DFT results

Li2IrGe (F-43m, No. 216) | PBEsol | rigidity modulus: 45 GPa | modulus of elasticity in tension: 121 GPa
Hf2TiW3(0001) slab (P6_3/mmc, No. 194) | r²SCAN | E_surf: 2.88 J/m2
InPSe2S2 (P2_1, No. 4) | HSE06+D3 | calculated E_gap: 2.75 eV
CaNi4O8 (R-3m, No. 166) | r2SCAN+U+rVV10 | largest local moment: 1.68 μ_B | μ_0M_s: 0.00 T | FM stabilisation energy against the most favourable competing order: -3 meV per magnetic atom
V2SiO5 (Fddd, No. 70) | r2SCAN+U | mean atomic volume: 11.2 A^3/atom
TiMo2P (I-42m) | r²SCAN | formation energy from the elements: -0.59 eV per atom
SrYMgTaO6 (Pc, No. 7) | r²SCAN | rigidity modulus: 83 GPa | modulus of elasticity in tension: 210 GPa
YCdAsSe (C2/m) | r2SCAN+rVV10 | total magnetic moment per atom: 0.00 μB/atom